First-principles data

Formula & Symmetry & System & Method & Quadrupole coupling eQVzz/h of ¹¹⁵In [MHz] & Net spin on the atom (in its Voronoi cell) [electrons] \\
\hline
bixbyite In₂O₃ & Ia3̄ & (Mo_In + Oᵢ) complex, charge 0, spin 1/2, on the In site with 6 O at a mean 2.19 Å, about C1 symmetry, nucleus: In with 6 O at 2.13 to 2.24 Å, 3.42 Å from the atom with the most spin & DD-PBE0 on HSE06 geometries & 128 & 0.007 \\